| compound | space group | theory | result | experimental value |
|---|---|---|---|---|
| strontium ruthenium antimonide SrRu₄Sb₁₂ | #204 | PBEsol, quasi-harmonic to first order | average linear thermal expansion coefficient from 300 to 1000 K calculated with PBEsol 9.3 ppm/°C; αL (directional mean, 300 K, PBEsol) 8.8 ppm/°C; PBEsol Grüneisen parameter γ at 300 K 1.57; PBEsol thermal pressure coefficient at 300 K 2.67 MPa/K | - |
| zirconium mercury nitride Zr₂HgN | #194 | PBEsol, quasi-harmonic to first order | average linear thermal expansion coefficient from 300 to 1000 K calculated with PBEsol 8.2 ppm/°C; αL (directional mean, 300 K, PBEsol) 7.6 ppm/°C; PBEsol Grüneisen parameter γ at 300 K 1.53 | - |
| lanthanum terbium carbide LaTbC₄ | #12 | PBEsol, quasi-harmonic to first order | average linear thermal expansion coefficient from 300 to 1000 K calculated with PBEsol 10.6 ppm/°C; αL (directional mean, 300 K, PBEsol) 9.5 ppm/°C; PBEsol Grüneisen parameter γ at 300 K 1.40 | - |
| NdSbTe | #129 | PBEsol, quasi-harmonic to first order | average linear thermal expansion coefficient from 300 to 1000 K calculated with PBEsol 12.2 ppm/°C; αL (directional mean, 300 K, PBEsol) 12.0 ppm/°C; PBEsol Grüneisen parameter γ at 300 K 1.65; PBEsol thermal pressure coefficient at 300 K 2.32 MPa/K | - |
| thiospinel CuIr₂S₄ | #227 | PBEsol, quasi-harmonic to first order | average linear thermal expansion coefficient from 300 to 1000 K calculated with PBEsol 8.0 ppm/°C; αL (directional mean, 300 K, PBEsol) 7.0 ppm/°C; PBEsol Grüneisen parameter γ at 300 K 1.20; PBEsol thermal pressure coefficient at 300 K 2.66 MPa/K | - |
| epsilon-FeSi-type nickel monosilicide | - | PBEsol, quasi-harmonic to first order | average linear thermal expansion coefficient from 300 to 1000 K calculated with PBEsol 13.8 ppm/°C; αL (directional mean, 300 K, PBEsol) 12.7 ppm/°C; PBEsol Grüneisen parameter γ at 300 K 2.22 | NiSi (Pnma): linear thermal expansion coefficient = 12 10⁻⁶/K (approximate average for polycrystalline thin film) |
| praseodymium titanium nitride PrTiN₂ | #59 | PBEsol, quasi-harmonic to first order | average linear thermal expansion coefficient from 300 to 1000 K calculated with PBEsol 9.2 ppm/°C; αL (directional mean, 300 K, PBEsol) 8.1 ppm/°C; PBEsol Grüneisen parameter γ at 300 K 1.68; PBEsol thermal pressure coefficient at 300 K 4.21 MPa/K | - |
| Pa-Ru compound PaRu | #63 | PBEsol, quasi-harmonic to first order | average linear thermal expansion coefficient from 300 to 1000 K calculated with PBEsol 8.2 ppm/°C; αL (directional mean, 300 K, PBEsol) 8.0 ppm/°C; PBEsol Grüneisen parameter γ at 300 K 1.82 | - |